DFT results

Calculations on rhombohedral MgY$_{3}$Ca$_{3}$Te$_{8}$ (space group R$\bar{3}$m, No. 166) with r2SCAN+rVV10 (remark: metallic, and in good metals electrons carry most of the heat) yield a K/G of 1.64, a P-wave velocity V$_{P}$ of 4.08 km/s, a transverse wave speed c$_{T}$ of 2.37 km/s, a Debye-averaged speed of sound of 2.63 km/s, a θ$_{Debye}$ of 247 K and a minimum lattice thermal conductivity κ$_{min}$ of 0.49 W/(m K).